Computed values

| crystal | space group | case | theory | remark | result |
|---|---|---|---|---|---|
| AlN | P63mc | I2 stacking fault on (0001), under 2% tensile biaxial strain in the plane, repeated every 49 Å | HSE06 on r2SCAN geometries | not checked against measurements | computed band gap reduction 0.352 eV; valence band edge shift with respect to the perfect crystal 0.075 eV; conduction band offset relative to the perfect crystal (positive upward) -0.278 eV; computed E_g without the fault 5.167 eV |
| cubic CdTe (cadmium(II) telluride) | F-43m | (111) ISF, under 2% compressive biaxial strain in the plane, repeated every 42 Å | HSE06 on r2SCAN geometries | not checked against measurements; a shift away from the gap comes only from the repetition | computed band gap reduction -0.003 eV; valence band edge shift with respect to the perfect crystal 0.004 eV; conduction band offset relative to the perfect crystal (positive upward) 0.007 eV |
| cubic Ge (germanium) | Fd-3m | coherent twin interface on the (111) plane, under 2% compressive biaxial strain in the plane, repeated every 36 Å | r²SCAN | not checked against measurements; a shift away from the gap comes only from the repetition | computed band gap reduction -0.036 eV; valence band edge shift with respect to the perfect crystal 0.020 eV; conduction band offset relative to the perfect crystal (positive upward) 0.056 eV |
| hexagonal SiC (carborundum) | P63mc | (6,2) 2SSF on (0001), 4H polytype, Zhdanov numbers counted towards the Si face, repeated every 50 Å | r²SCAN | not checked against measurements | computed band gap reduction 0.673 eV; valence band edge shift with respect to the perfect crystal 0.040 eV; conduction band offset relative to the perfect crystal (positive upward) -0.633 eV |